TiNb2Al [P42/mmc, no. 131] by r2SCAN meta-GGA -> cell volume per atom 17 Å3/atom
ordered AuBSTe0.5Se0.5 [C2, no. 5] by DFT (PBEsol) -> cell volume per atom 18 Å3/atom